DFT results

Compound  Symmetry  System  Functional  Density of states within about 0.4 eV of the Fermi energy [states/eV per atom]
Zr6RhAl2  P-62m  neutral H interstitial, 27-atom cell  LDA  0.985